Task: estimate the PBE result for a neutral I vacancy in a sheet of Zn2PI (36-atom cell).
Answer: E_vac − E_F 4.7 eV

Q: What does optB88-vdW give for a sheet of PbSi3C3Sn (space group R3m) (1 layer) (remark: doubtful)?
A: The E_vac − E_F is 4.7 eV.

Q: What does PET-OMAD-S (machine-learned potential) give for TiHfN2 (space group No. 129)?
A: The atomic volume is 10 Å³/atom.

Task: estimate the PBE result for Al2Sc2YN5 (space group No. 71).
Answer: electron effective mass m* 0.33 m0

Task: estimate the PBEsol result for the (010) face of Ge2STe (space group No. 8) (t_film = 4.0 Å).
Answer: E_surf 0.3 J/m²

Task: estimate the PBE result for the (11-20) face of hexagonal WN (space group No. 187) (t_film = 5.7 Å).
Answer: E_vac − E_F 4.4 eV
As measured, WN (phase not stated) has a work function of 5 eV.

Q: What does r2SCAN give for the (100) surface of NiBiP (space group Pca21) (12.0 Å film) (remark: doubtful: it includes the strain energy of another functional's geometry)?
A: The E_surf is 0.4 J/m².

Task: estimate the WC result for B substituting for Si (site 1 of 4) in SiO2 (space group P1) (1 in 8) (remark: doubtful: it includes the strain energy of another functional's geometry).
Answer: energy of substitution 3.2 eV

Task: estimate the PBEsol result for a Sn(Sb) center in Al2In2As3Sb (space group No. 160) (1 of 4 replaced).
Answer: energy of substitution 0.4 eV

Task: estimate the PBE+D3(BJ) result for an atomically thin sheet of Janus PtSSe (4 layers thick) (remark: doubtful).
Answer: DOS within ~0.2 eV of E_F 0.160 states/eV per atom

Q: What does PBEsol give for Ga substituting for Cd in CdCr2Se4 (space group I41/amd) (1 in 4) (remark: doubtful: the moment doesn't fit the electron count, so bands are partly filled on this k-mesh)?
A: The total spin moment m_s of the cell is 23.89 μB and the largest local spin magnetic moment μ_spin is 2.967 μB.

Q: What does PBEsol give for Zn substituting for Ga (site 1 of 2) in Ga2AlP3 (space group P3m1) (1 in 8)?
A: The energy of substitution is 1.0 eV.

Q: What does PBEsol give for the (100) face of Al2NiPt (space group No. 4) (t_film = 14.2 Å)?
A: The calculated bandgap energy is 0.0 eV.

Q: What does PBE+D3 give for Al2PAs (space group No. 31)?
A: The ΔE_f is -0.6 eV atom⁻¹.

Task: estimate the PBE result for the (100) face of rutile VO2 (t_film = 11.5 Å).
Answer: E_surf 0.5 J/m²

Task: estimate the LDA result for a slab model of the (0001) surface of Al3La (≈9-Å-thick layer) (remark: doubtful).
Answer: DOS within ~0.2 eV of E_F 0.565 states/eV per atom

Q: What does LDA give for CoZn4O5 (space group Immm)?
A: The largest local spin magnetic moment μ_spin is 2.494 μB.

Task: estimate the r2SCAN result for the (010) face of AlNaK2As2 (space group No. 72) (t_film = 15.1 Å).
Answer: electron affinity 0.9 eV

Q: What does PET-OMAD-S (machine-learned potential) give for ZnLiPTeSe3 (space group No. 1)?
A: The ΔE_f is -0.4 eV atom⁻¹.

Task: estimate the PBEsol result for MgCu2-type Al2La.
Answer: atomic volume 22 Å³/atom

Q: What does r2SCAN give for Hg3Li (space group No. 194)?
A: The DOS within ~0.2 eV of E_F is 0.282 states/eV per atom.

Q: What does LDA give for a Cl(Te) center in PtSeTe (space group No. 156) (1 of 9 replaced) (remark: doubtful: it includes the strain energy of another functional's geometry)?
A: The energy of substitution is -0.1 eV.

Q: What does MACE-MPA-0 (machine-learned potential) give for the (110) face of CrMgO4 (space group No. 141) (t_film = 7.0 Å)?
A: The E_surf is 0.6 J/m².

Q: What does MACE-MPA-0 (machine-learned potential) give for La2Si3N4O3 (space group No. 113)?
A: The lowest optical phonon frequency at Γ (imaginary shown as negative) is 74.21 cm⁻¹.